W (Im-3m), Mo migration by the vacancy mechanism, path: the lowest for long-range travel, on W's site, paired with a vacancy of W by PBEsol (remark: a rival form or path lies close; this method missed its lab check) → energy barrier to migration with the cell volume changed hydrostatically by -1.5% 1.757 eV, energy barrier to migration with the cell volume changed hydrostatically by +1.5% 1.721 eV, activation energy for migration in the most favorable orientation, (110) biaxial strain of -2% 1.628 eV, activation energy for migration in the most favorable orientation, (110) biaxial strain of +2% 1.593 eV, migration energy at -1% strain under uniaxial stress along [100], most favorable orientation 1.737 eV, migration energy at +1% strain under uniaxial stress along [100], most favorable orientation 1.726 eV
C-type Sc2O3, interstitial Au (Au_i) diffusion, path: the lowest for long-range travel, charge +1 by r2SCAN (remark: a rival form or path lies close; not checked against measurements) → energy barrier to migration with the cell volume changed hydrostatically by -1.5% 1.396 eV, energy barrier to migration with the cell volume changed hydrostatically by +1.5% 1.160 eV, activation energy for migration in the most favorable orientation, (001) biaxial strain of -2% 1.455 eV, migration energy at -1% strain under uniaxial stress along [110], most favorable orientation 1.239 eV, migration energy at +1% strain under uniaxial stress along [110], most favorable orientation 1.167 eV